DFT results

LaLuSbBi (R3m)
functional: AM05
remark: doubtful: it includes the strain energy of another functional's geometry
ΔHf: -0.98 eV per atom